ωB97M-V/SMD//B3LYP-D4 predicts that the second transition state in the aqueous cleavage of the Si-O bond of SiF3-OPO(OH)2 (a cluster model of phosphosilicate glass) by water (3 further explicit waters, in pure water, associative path; at this point: H transfer) has a Si-O Wiberg bond order (bond to the leaving group) of 0.64, an intrinsic atomic orbital charge on the central Si of 2.04 e and an intrinsic atomic orbital charge on the leaving O of -0.98 e.